First-principles data

HSE06 predicts that Pt_Ga in GaN (charge -1, spin 1, about C3v symmetry, nucleus: Ga with 4 N at 1.91 to 1.97 Å, 3.18 Å from the atom with the most spin, mean of 6 alike) (remark: the isotropic part lacks core polarization) has a ⁶⁹Ga A-tensor eigenvalue of least magnitude of -11.6 MHz, a middle principal value of A(⁶⁹Ga) by magnitude of -13.5 MHz and a ⁶⁹Ga A-tensor eigenvalue of largest magnitude of -14.7 MHz.